First-principles data

When the (010) surface of TaW2Mo3 in Cmm2 (film 9.0 angstroms in thickness) is calculated with EAM (force field), the surface formation energy is 2.27 J m⁻².

When the (010) surface of TiNb2N3 in Cmcm (film 22.9 angstroms in thickness) is calculated with DFT-PBEsol, the surface formation energy is 2.42 J m⁻².

We ran PBE+D3(BJ) on the (10-10) surface of Na2LiGa3S3Se3 in P31m (film 5.6 angstroms in thickness) (remark: doubtful: it includes the strain energy of another functional's geometry) and found that its surface formation energy is 0.41 J m⁻².

We ran DFT-PBE on the (010) surface of Ga2AlPAs2 in Imm2 (film 6.0 angstroms in thickness) and found that its surface formation energy is 0.61 J m⁻².

We ran PET-OMAD-S (machine-learned potential) on the (110) surface of TiWRh2 in P4/mmm (9.8 Å film) and found that its surface formation energy is 2.55 J m⁻².

We ran PET-OMat-S (machine-learned potential) on the (010) surface of AuCuSn2 in Imm2 (5.2 Å film) and found that its surface formation energy is 0.83 J m⁻².

We ran DFT (r2SCAN) on the (10-10) surface of NbReSi in P-62m (film 17.9 angstroms in thickness) (remark: doubtful: it includes the strain energy of another functional's geometry) and found that its surface formation energy is 2.70 J m⁻².

When the (111) surface of lithium oxide in Fm-3m (film 15.9 angstroms in thickness) is calculated with WC (remark: doubtful: it includes the strain energy of another functional's geometry), the surface formation energy is 0.59 J m⁻².

When the (010) surface of TiNbSi4 in Amm2 (film 5.3 angstroms in thickness) is calculated with RPBE (remark: doubtful: it includes the strain energy of another functional's geometry), the surface formation energy is 1.75 J m⁻².

When the (010) surface of GeSi2N4 in P2_1/m (film 5.9 angstroms in thickness) is calculated with DFT-PBE (remark: doubtful: it includes the strain energy of another functional's geometry), the surface formation energy is 2.30 J m⁻².

When the (101) surface of Re2B in I4/mcm (film 8.7 angstroms in thickness) is calculated with WC (remark: doubtful: it includes the strain energy of another functional's geometry), the surface formation energy is 3.67 J m⁻².

We ran PET-OMat-S (machine-learned potential) on the (001) surface of rutile vanadium dioxide in P4_2/mnm (film 4.2 angstroms in thickness) and found that its surface formation energy is 1.67 J m⁻².

We ran DFT-PBEsol on the (001) surface of silicon-II (film 5.3 angstroms in thickness) (remark: doubtful: it includes the strain energy of another functional's geometry) and found that its surface formation energy is 0.97 J m⁻². In experiments on Si (Fd-3m), the surface energy is 1.24 J/m².

We ran DFT-PBEsol on the (010) surface of GaAlAs2 in Cm (film 6.0 angstroms in thickness) and found that its surface formation energy is 0.71 J m⁻².

We ran DFT (LDA) on the (110) surface of B2 MgY in Pm-3m (film 13.4 angstroms in thickness) and found that its surface formation energy is 1.09 J m⁻².

When the (001) surface of ScAlN2 in I41/amd (4.2 Å film) is calculated with DFT-PBEsol, the surface formation energy is 1.49 J m⁻².